## Bi-on-As substitutional defect at the interface of Al0.25Ga0.75As on (001)-oriented GaAs, incorporated dose: 0.78x10^14 at/cm2
DFT (r2SCAN) results
ΔE_seg (GaAs bulk → interface): 0.00 eV
ΔE_seg (Al0.25Ga0.75As bulk → interface): -0.10 eV
band offset shift (Al0.25Ga0.75As − GaAs): 0.00 eV

## Sn_Ge at the NiGe(212)/Ge(001) interface, incorporated dose: 1.55x10^14 at/cm2
hybrid DFT (HSE06) results
remark: the contact is strongly strained; an idealized interface; the same calculation in r2SCAN failed its lab check
segregation energy from bulk Ge: -0.41 eV
ΔE_seg (NiGe bulk → interface): -0.36 eV
dopant energy difference (NiGe interior minus Ge interior): -0.05 eV

## Mg in place of Ge or Si at the interface of Si on Si0.75Ge0.25(001), 1.66×10¹⁴ per cm²
DFT (r2SCAN) results
remark: the alloy is an ordered stand-in
ΔE_seg (Si0.75Ge0.25 bulk → interface): -0.06 eV
segregation energy from bulk Si: -0.26 eV
partitioning energy (bulk Si minus bulk Si0.75Ge0.25): 0.20 eV

## Ag(110)/GaAs(110) interface with Mg on the Ga site, incorporated dose: 2.2x10^14 at/cm2
hybrid DFT (HSE06) results
remark: the reference site may not be converged; an idealized interface; the same calculation in r2SCAN failed its lab check on Si and Ge
ΔE_seg (GaAs bulk → interface): -0.91 eV

## thallium substituted for germanium or silicon at the interface of Ge grown on Si(110), incorporated dose: 1.59x10^14 at/cm2
hybrid DFT (HSE06) results
segregation energy from bulk Si: -0.36 eV
segregation energy from bulk Ge: 0.04 eV
E(impurity in Ge) − E(impurity in Si): -0.40 eV

## germanium incorporated on aluminum, gallium or indium sites at the interface between In0.5Al0.5P and the In0.5Ga0.5P(001) substrate, incorporated dose: 1.55x10^14 at/cm2
hybrid DFT (HSE06) results
ΔE_seg (In0.5Ga0.5P bulk → interface): 0.00 eV
ΔE_seg (In0.5Al0.5P bulk → interface): -0.01 eV
solute energy within In0.5Al0.5P referenced to that within In0.5Ga0.5P: 0.01 eV

## indium substituted for germanium or silicon at the interface of Ge grown on Si(110), incorporated dose: 1.59x10^14 at/cm2
hybrid DFT (HSE06) results
segregation energy from bulk Si: -0.44 eV
segregation energy from bulk Ge: 0.04 eV
E(impurity in Ge) − E(impurity in Si): -0.48 eV

## C49-TiSi2(010)/Si(001):Zr_Ti, interface site, incorporated dose: 1.69x10^14 at/cm2
DFT (r2SCAN) results
remark: the contact is strongly strained; an idealized interface; this method failed its lab check
impurity segregation energy at the interface with respect to the C49-TiSi2 bulk: -0.48 eV

## interstitial fluorine at the interface of Si0.75Ge0.25 grown on (110)-oriented silicon, incorporated dose: 1.19x10^14 at/cm2
hybrid DFT (HSE06) results
remark: the alloy is an ordered stand-in
segregation energy from bulk Si: -0.04 eV
ΔE_seg (Si0.75Ge0.25 bulk → interface): -0.01 eV
dopant energy difference (Si0.75Ge0.25 interior minus Si interior): -0.03 eV

## interstitial chlorine at the interface of Si0.75Ge0.25 grown on (110)-oriented silicon, incorporated dose: 1.19x10^14 at/cm2
hybrid DFT (HSE06) results
remark: the alloy is an ordered stand-in
segregation energy from bulk Si: -0.11 eV
ΔE_seg (Si0.75Ge0.25 bulk → interface): -0.03 eV
dopant energy difference (Si0.75Ge0.25 interior minus Si interior): -0.08 eV

## interstitial H at the type-A CoSi2(111)/Si(111) interface, incorporated dose: 1.95x10^14 at/cm2
DFT (r2SCAN) results
remark: the contact is strongly strained; an idealized interface; this method failed its lab check
segregation energy from bulk Si: -0.83 eV
ΔE_seg (CoSi2 bulk → interface): 0.01 eV
dopant energy difference (CoSi2 interior minus Si interior): -0.84 eV

## B impurity on a mixed (Ge,Si) site at the interface between NiSi0.5Ge0.5(10-1) and Si0.5Ge0.5(111), incorporated dose: 1.88x10^14 at/cm2
DFT (r2SCAN) results
remark: an idealized interface; this method failed its lab check
ΔE_seg (Si0.5Ge0.5 bulk → interface): -0.63 eV
ΔE_seg (NiSi0.5Ge0.5 bulk → interface): -0.90 eV
solute energy within NiSi0.5Ge0.5 referenced to that within Si0.5Ge0.5: 0.26 eV

## NiSi2(110) film on Si(110) substrate, Sc on the Ni site at the interface, incorporated dose: 1.59x10^14 at/cm2
hybrid DFT (HSE06) results
remark: another sort of site lies lower; a lone dopant may differ; an idealized interface; the same calculation in r2SCAN failed its lab check
ΔE_seg (NiSi2 bulk → interface): -1.29 eV
change in n-type Schottky barrier height (doped − undoped): -0.19 eV

## tin incorporated on aluminum, gallium or indium sites at the interface between In0.5Al0.5P and the In0.5Ga0.5P(001) substrate, incorporated dose: 0.78x10^14 at/cm2
DFT (r2SCAN) results
ΔE_seg (In0.5Ga0.5P bulk → interface): 0.03 eV
ΔE_seg (In0.5Al0.5P bulk → interface): -0.07 eV

## Sn in place of Ga at the interface of Au(001) on β-Ga2O3(100), 0.71×10¹⁴ per cm²
DFT (r2SCAN) results
remark: an idealized interface; this method failed its lab check on Si and Ge
interface segregation energy, referenced to the dopant in bulk β-Ga2O3: -1.27 eV
change in n-type Schottky barrier height (doped − undoped): 0.14 eV

## N impurity on a mixed (Ge,Si) site at the interface between Ti5Si3(0001) and Si0.5Ge0.5(111), incorporated dose: 1.88x10^14 at/cm2
DFT (r2SCAN) results
remark: another sort of site lies lower; the contact is strongly strained; the reference site may not be converged; a lone dopant may differ; an idealized interface; this method failed its lab check
ΔE_seg (Si0.5Ge0.5 bulk → interface): -4.25 eV
ΔE_seg (Ti5Si3 bulk → interface): -3.46 eV
solute energy within Ti5Si3 referenced to that within Si0.5Ge0.5: -0.79 eV